PBEsol run on HfNCl [R-3m] finished: formation energy from the elements = -1.95 eV per atom